Calculated properties

Compound  Space group  Case  Method  Average volume per atom [Å³ per atom]
Al2PAs  R3m  at 0.5 GPa  DFT-PBE  22.0
Pb2HfTiO6  R3m  -  SevenNet-l3i5 (machine-learned potential)  13.7
Mo2Co  Fm-3m, cubic  -  EAM (force field)  17.1
FeCo7  P-6m2  -0.8% biaxial strain in the (0001) plane  DFT-PBEsol  10.3